HSE06 predicts that a thin film exposing the (10-10) face of cadmium(II) oxide (thickness ≈ 13 Å, S substituted for the outermost O) has a computed direct gap E_g,dir of 0.252 eV.
HSEsol gives the (11-20) Pb3Mg2S4Se surface [R-3m] (thickness t = 6.0 Å) a computed direct gap E_g,dir of 0.740 eV.
HISS gives the (100) GaIn2P2Sb surface [I-4m2] (thickness t = 10.5 Å) a computed direct gap E_g,dir of 1.349 eV.
HSE06 predicts that the (010) GaIn2Sc2N5 surface [Immm] (thickness t = 9.1 Å) has a computed direct gap E_g,dir of 1.919 eV.
HSE06 gives B1 potassium bromide a computed direct gap E_g,dir of 5.537 eV and a 50th-percentile optical transition energy of 10.46 eV. Experimentally, it has a band gap of 7.5 eV.
optB88-vdW predicts that PdK2S2 [Immm] has a computed direct gap E_g,dir of 1.546 eV.
HLE16 predicts that the (110) surface of Mg5ZnO6 [P-4m2] (4.0 Å film) has a computed direct gap E_g,dir of 3.002 eV.
HSE06 gives HgSe [Pmn21] a computed direct gap E_g,dir of 0.781 eV. In experiments on HgSe (F-43m), the band gap is 0.0 eV (zero-gap material).
HSE12s gives a 2D slab of Hf3S4SeTe [Cm] (2-layer stack) a computed direct gap E_g,dir of 0.852 eV.
PBEsol predicts that the (100) Cu2MgSiS4 surface [I-42m] (thickness t = 8.1 Å) has a computed direct gap E_g,dir of 0.946 eV. Experimentally, bulk Cu2MgSiS4 (orthorhombic, Pmn21) has a band gap of 3.2 eV.
PBEsol predicts that the (001) surface of RbBeI3 [C2/m] (18.0 Å film) has a computed direct gap E_g,dir of 3.960 eV.
HISS predicts that the (010) HgCuSI surface [Pna21] (thickness t = 8.3 Å) has a computed direct gap E_g,dir of 2.541 eV.
PBEsol predicts that Cs5CuSb2 [R-3m] has a computed direct gap E_g,dir of 1.275 eV.
HSE06+D3 gives a 2D slab of arsenic(III) oxide [P21] (2-layer stack) a computed direct gap E_g,dir of 5.088 eV. In experiments on bulk As2O3 (monoclinic, P21/c), the band gap is 4.0 eV.
HSE06 gives Zn2Hg3Te5 [Imm2] a computed direct gap E_g,dir of 0.656 eV.
HSE06 gives the (100) Sn5SSe4 surface [C2/m] (thickness t = 6.0 Å) a computed direct gap E_g,dir of 1.231 eV.